Simulation summary

MnAs2Se2 [P-3m1] was studied in DFT-LDA (remark: doubtful), where its spin polarization around the Fermi energy equals -12.97 %. MnP2Se2 [P-3m1] was studied in DFT-LDA (remark: doubtful), where its spin polarization around the Fermi energy equals -16.64 %. Within DFT-LDA, MnMoP₂ [P6₃/mmc, hexagonal] (remark: doubtful) is found to have a spin polarization around the Fermi energy of -7.82 %. Within MS1, MgTi₄Co₅ [P4/mmm, tetragonal] is found to have a spin polarization around the Fermi energy of 43.39 %.